a-InGaZnO4 (cooling rate 270 K/ps), O atom (bonded to 1 Ga and 2 Zn; to 2 Ga and 2 Zn without the defect; 3.20 Å from the defect) at interstitial H (charge -1; as H on metal; nearest metals Zn at 1.6 Å, Ga at 2.4 Å, Ga at 2.6 Å, Zn at 3.3 Å and Zn at 3.4 Å) by r2SCAN meta-GGA (remark: not checked against measurements; a learned potential made the glass; usually not the lowest form at this charge; includes a lasting rearrangement of the glass; without the cell's charged background, about 0.2 eV higher per unit of positive charge; with the core hole its sign may differ) → initial-state chemical shift of the O 1s binding energy from its mean in the defect-free film -0.28 eV, initial-state oxygen 1s core-electron binding energy minus that of the same atom without the defect -0.72 eV
WSi2, step along [1-10] on the (110) surface, C11b structure, unreconstructed, one layer high, from the vicinal (1 1 -1) surface with terraces 7.8 Å wide, lowest-energy edge termination in PBEsol at midway chemical potentials, whose least coordinated atom is Si with 5 neighbours, with 1 more Si atom per period than the crystal and its terraces would have by DFT (PBEsol) (remark: the same calculation in r2SCAN+rVV10 missed its lab check; not converged with the slab's thickness or the k-mesh; the unreconstructed terrace may be unstable against steps) → step-edge formation energy per repeat (Δμ at the centre of the window between the elemental limits) -129 meV, step line energy at the midpoint of the chemical potential range bounded by the pure elements -28.6 meV/Å, ledge energy per edge period in equilibrium with a pure tungsten reservoir 206 meV, ledge energy per edge period in equilibrium with a pure silicon reservoir -465 meV
C impurity atom in an interstitial site of the asymmetric 33.6° Σ33 (-2 -13 5)/(-3 -3 2) GB in bcc Mo, site ranked 48 of 76 by stability with a machine-learned interatomic potential (1 = most stable), 0.72 solute atoms/nm² by RPBE (remark: not checked against measurements) → segregation energy E_seg, referenced to the lowest-energy site in bulk Mo (negative means segregation is favorable) -0.59 eV
gaseous GaMe(OiPr), name: isopropoxo(methyl)gallium by ωB97M-V//ωB97X-D3(BJ) → Ga 4s AO contribution to the ionized MO (vertical ionization) 30 %, Ga 4p AO contribution to the ionized MO (vertical ionization) 27 %, C 2p AO contribution to the ionized MO (vertical ionization) 17 %, O 2p AO contribution to the ionized MO (vertical ionization) 13 %, share of the vertical-ionization hole orbital not accounted for by the isolated atoms' occupied shells 7 %, rms radius of the hole orbital for vertical ionization 1.9 Å
monoclinic HfO2 (space group P21/c), W on Hf's site next to interstitial O, charge 0 by r2SCAN meta-GGA (remark: such values missed their lab check) → ΔEB(O 1s) w.r.t. perfect bulk (initial-state approx., 1 atom, 1.0 Å from defect center) 0.02 eV, ΔEB(O 1s) w.r.t. perfect bulk (initial-state approx., 1 atom, 1.8 Å from defect center) 0.67 eV, ΔEB(O 1s) w.r.t. perfect bulk (initial-state approx., 1 atom, 1.9 Å from defect center) 0.54 eV, ΔEB(O 1s) w.r.t. perfect bulk (initial-state approx., 1 atom, 2.1 Å from defect center) 0.27 eV, ΔEB(O 1s) w.r.t. perfect bulk (initial-state approx., 1 atom, 2.4 Å from defect center) 0.33 eV, ΔEB(O 1s) w.r.t. perfect bulk (initial-state approx., 1 atom, 2.5 Å from defect center) 0.96 eV
gas-phase EI fragmentation CHFBrI + e⁻ → [CHFBr]⁺ + I + 2e⁻ by B2GP-PLYP-D3(BJ)//ωB97X-D3(BJ) (remark: this method's mean absolute error is over its lab check's limit) → thermochemical threshold at 0 K 10.34 eV
SrHfO3 in its perovskite form, (111) epilayer with +2% biaxial strain, sp. gr. P21/c, pseudocubic a ≤ b ≤ c by r²SCAN+rVV10 (remark: not checked against measurements) → cell length a 4.108 Å, unit-cell edge length b 4.108 Å, c lattice parameter 4.113 Å, Vf.u. 69.36 Å^3, mean metal–anion–metal bridging angle between octahedra 158.3 degrees, largest deviation of α, β or γ from 90° 1.4 degrees
F-substituted H:Si(100)-(2×1) (5.1 F/nm² replacing H, originally one H per dimer atom), recoil ejection of F from the surface, F recoil perpendicular to and away from the surface, outermost site, 1 F–Si surface bond, cell area 1.18 nm², 0 K by HSE06 on r²SCAN geometries (remark: the same calculation in r2SCAN missed its lab check on differences between elements' cohesive energies) → energy cost of removing a neutral fluorine atom with all atomic positions fixed 5.64 eV
intermetallic Ni5Al3 (space group Cmmm, No. 65), randomly distributed Ni vacancies, 6.2 defects per 100 lattice sites, i.e. 10% of the Ni sublattice by DFT (PBEsol) (remark: a cell changed shape, which a film might not allow) → closest Al···Al contact 2.67 Å, d_min(Al–Ni) 2.29 Å, closest Ni···Ni contact 2.36 Å
[Cu(C4H4NO2)(H2O)4]⁺(aq), square pyramidal, doublet, ligand bound by 1 amide N; ligand, in any protonation state: succinimidate by B3LYP-D4/C-PCM with no outer waters → oxygen–hydrogen bond length for the most positive hydrogen 0.972 Å, ZPVE 474.7 kJ mol⁻¹, co-ordination number of the copper centre 5
amorphous In-Ga-Zn-O (In:Ga:Zn = 1:3:2), Zn atom (bonded to 4 O; 3.50 Å from the defect) at an O vacancy (charge +2; the missing O was bonded to 1 In, 1 Ga and 1 Zn; nearest metals Zn at 2.4 Å, In at 2.9 Å, Ga at 3.2 Å, Ga at 3.3 Å and Ga at 3.4 Å) by LAK on r²SCAN geometries (remark: such values missed their lab check; a learned potential made the glass) → ⁶⁷Zn quadrupolar coupling constant C_Q -17.5 MHz
Pb (space group Fm-3m, No. 225), glide on (111) with slip vector 1/6[11-2], generalized planar fault energy path for twinning, starting from an existing ISF, slip on the adjacent plane by RPBE on r²SCAN geometries (remark: not checked against measurements) → γus (normal relaxation only, referenced to perfect crystal) 74.4 mJ/m², generalised planar fault energy at full slip, measured from the fault-free crystal, with relaxation restricted to the normal direction 47.3 mJ/m²
Ge(111), with one Cl on each top Ge atom, etch step (*Ge)3GeCl + NH3(g) → (*Ge)3Ge(NH2) + HCl(g) (NH3 replacing Cl), 1.25 nm² cell by RPBE//r²SCAN+rVV10 (remark: not checked against measurements; other bonds change too) → E_rxn (non-interacting products minus non-interacting reactants) 0.58 eV, E(adsorbed products) − E(separated reactants) 0.56 eV, desorption energy E_des of the volatile product 0.02 eV
pristine α-Al2O3(0001), surface Al atom (bonded to 3 O, and to O of the adsorbate; 0.3 Å above the adsorbate-free surface's top heavy atom) beside reacted hexafluoroacetylacetone (enol) (split into C5HF6O2 (on Al) and H (on O)), surface coverage 0.73 nm⁻² by r²SCAN+rVV10 (remark: other products may be lower) → shortest Al–O bond length 1.72 Å, d_max(Al–O) 1.73 Å, Al–O bond length to the adsorbate 1.95 Å
(2×2)-O_hcp/Ru(0001) at θ_O = 0.25, surface O atom (bonded to 3 Ru, and to Al of the adsorbate; 0.1 Å above the adsorbate-free surface's top heavy atom) beside intact adsorbed AlMe2Cl, surface coverage 0.99 nm⁻² by r²SCAN+rVV10 → shortest O–Ru bond length 2.08 Å, d_max(O–Ru) 2.10 Å, O–Al bond length to the adsorbate 1.84 Å
antipolar orthorhombic (Pbca) ZrO2 with La on 6.25% of the cation sites and compensating vacancies on 1.56% of the O sites, with the dopants filling adjacent cation planes in turn, normal to the polar phase's b axis, stress-free, Zr30La2O63 cell by HSE06 on r²SCAN+rVV10 geometries (remark: not checked against measurements) → energy relative to the polar o-phase (Pca2_1) -5.5 meV per formula unit
rutile TiO2 with 1 Ti replaced by In and 1 by Ta in a supercell of 8 formula units, lowest-energy configuration found, relaxed to zero stress, space group P1, parent rutile axes with a ≤ b by DFT (PBEsol) (remark: not checked against measurements; functionals give different space groups) → cell length a 4.665 Å, unit-cell edge length b 4.666 Å, c lattice parameter 2.998 Å, Vf.u. 32.63 Å^3, largest deviation of α, β or γ from 90° 0.7 degrees
otherwise uncovered Si0.75Ge0.25(001)-2×1, commensurate with the silicon lattice at −1.0% strain, reaction H* + H* → H2(g) (recombinative desorption) at the two atoms of one dimer (Si-H and Si-H), periodic surface cell, 2.36 nm² by HSE06-D3(BJ)//r²SCAN+rVV10 (remark: r2SCAN+rVV10 missed its lab check on barriers; one random arrangement of the alloy) → energy barrier 2.41 eV, energy barrier of the reverse surface reaction, from adsorbed products 0.54 eV
amorphous Si3N4 with 4.3 NH2 and 4.3 NH per nm², reaction [C2H3O2]* + Ru(dmbd)(CO)3 → [C2H3O2]Ru(dmbd)(CO)2* + CO (Ru(dmbd)(CO)3 = tricarbonyl(2,3-dimethylbutadiene)ruthenium) at a full inhibitor layer of acetic acid (bound by AcOH + NH2* → C2H3O2* + NH3; 4.3 per nm²), less one molecule per cell,, 1.16 nm² cell by HSE06-D3(BJ)//r²SCAN+rVV10 (remark: not checked against measurements; an unconfirmed saddle; its edge-sharing tetrahedra may be unusually reactive; one patch of a glass that a learned potential made; the slab has a lower form) → apparent barrier (transition state vs. separated reactants) 1.13 eV, energy barrier with respect to the adsorbed state 1.95 eV
gaseous BH(OtBu)⁻, anion of: (tert-butoxo)hydridoboron by ωB97M-V//ωB97X-D3(BJ) → ground state multiplicity M 1
intermetallic Al3V (space group I4/mmm, No. 139), randomly distributed Al vacancies, D022 structure, 6.2 per 100 lattice sites, or 8% of the Al sites, begun with parallel moments by DFT (PBEsol) (remark: a cell changed shape, which a film might not allow) → typical V–V nearest-neighbor distance 3.62 Å, typical interatomic distance from vanadium to the closest aluminum atom 2.58 Å, typical Al–Al nearest-neighbor distance 2.62 Å
ZrN (zirconium nitride) (space group Fm-3m, No. 225), freestanding (111) thin film (t = 0.66 nm), 5-layer slab, Zr-terminated on both sides by r2SCAN meta-GGA (remark: magnetic here, unlike the bulk, perhaps spuriously) → largest atomic moment, m_max 0.42 μB, minimum atomic magnetic moment m_min (negative when opposite to the largest moment) -0.06 μB, sum of local magnetic moments per 5-atom cell 0.80 μB
amorphous In-Ga-Zn-O (In:Ga:Zn = 4:1:1), O atom (bonded to 1 In and 2 Ga at 1.89 to 2.06 Å), melt-quench model no. 2, without defects by LAK on r²SCAN geometries (remark: such values missed their lab check; a learned potential made the glass; the sign means little, as η is near 1) → ¹⁷O C_Q -4.34 MHz
NiAl(110) (clean surface), surface Al atom (bonded to 6 Ni and 2 Al, and to F of the adsorbate; 0.2 Å above the adsorbate-free surface's top heavy atom; one of 2 alike) beside intact adsorbed TaF5, surface coverage 1.08 nm⁻² by r²SCAN ΔSCF on r²SCAN+rVV10 geometries (remark: its lab check passed, but had no case like this; its calibration, in a metal, may not carry over) → Al 2p3/2 XPS peak position on a Fermi-referenced binding-energy scale calibrated with one measured line 72.96 eV
beta-SiC, point defect W_Si, defect charge +2, carrier-phonon scattering not included by r²SCAN + T-matrix and Boltzmann transport (remark: this method missed its lab check on dopants that give free carriers; the defect's scattering is probably a little low) → lattice heat conductivity for 1 × 10¹⁷ defects per cubic centimetre at 300 K 498 W m⁻¹ K⁻¹, lattice thermal conductivity κL (300 K, 1e18 defects/cm³) 459 W m⁻¹ K⁻¹, phonon contribution to the thermal conductivity at 300 K with 1 × 10¹⁹ defects per cm³ 346 W m⁻¹ K⁻¹, lattice thermal conductivity (LTC) with 1 × 10^20 defects/cm^3 at T = 300 K 157 W m⁻¹ K⁻¹
cassiterite (SnO2), interstitial sodium (Na_i) diffusion, path: the lowest for long-range travel along one line, charge +1 by HSE06 hybrid DFT (remark: not checked against measurements) → Em 0.24 eV, migration volume (positive if pressure raises the barrier) 1.0 Å^3, dE_m/dε for in-plane biaxial strain, (001) plane (ε > 0 in tension) -28 meV/%, strain coefficient of the migration energy under uniaxial tension along [100] -6 meV/%
α-cristobalite SiO2(101) with 4.9 single silanols per nm², reaction O-BCl2* + H → O-BCl* + HCl (ligand's removal by a hydrogen atom; following O-H* + BCl3 → O-BCl2* + HCl; the grafted B is bonded to one O of the surface), 1.63 nm² cell by r²SCAN+rVV10 (remark: not checked against measurements) → activation energy with respect to the adsorbed reactant 0.82 eV, apparent activation energy (TS relative to the separated reactants) 0.73 eV, energy barrier of the reverse surface reaction, from adsorbed products 0.54 eV, energetic span δE, max(Ej − Ei) with state j after state i, desorption included 0.82 eV
ordinary Ge–Ge bond in the vicinity of the interface of nitrided GeO2 with (001) germanium, 1.1 Å into the Ge from interface 2, total charge 0, reaction: among the atoms of Ge-Ge + H2O, a step that breaks Ge-Ge and O-H and forms Ge-H and Ge-H by HISS (remark: one path at one site in one model; a more direct path may be much lower; not checked against measurements) → forward energy barrier 2.45 eV, Ea,rev 1.38 eV
aqueous transformation of the reactants HBr and Al(OH)2(OAl(OH)2(H2O))(H2O) into the products AlBr(OH)2(H2O) and Al(OH)3(H2O), non-ionized species at 1 mol·L⁻¹ in pure water, solvent not modeled explicitly by ωB97M-V/C-PCM//B3LYP-D4 (remark: checked against only a few measurements) → Gibbs free energy of reaction at 25 °C 13.3 kJ mol⁻¹
gas-phase reaction Zn(iPr)2 + NH3 → Zn(iPr)(NH2) + C3H8 by PBE0-D3(BJ) (remark: not checked against measurements; the barrier from the reactants' complex may be much higher) → ΔH^‡ at 298 K for one step, referenced to isolated reactants 97.5 kJ mol⁻¹, S(TS) − ΣS(separated reactants) at 298 K and 1 bar, one step -150 J/(mol K)
CH3CHCH adsorbed on the Al-terminated RuAl(100) surface by optB88-vdW//rev-vdW-DF2 (remark: the same calculation in rev-vdW-DF2 missed its lab check) → E_form using CH4 gas and H2 gas as references 2.51 eV
AlMe3 adsorbed on bare Nb(110), coverage 0.81 × 10¹⁴ cm⁻², molecular state by vdW-DF2 (remark: the same calculation in r2SCAN+rVV10 missed its lab check; counts from the monomer, though the vapour can be largely dimers; at best metastable, as a reacted form is lower in r2SCAN+rVV10) → E_slab+ads − E_slab − E_ads,free -0.81 eV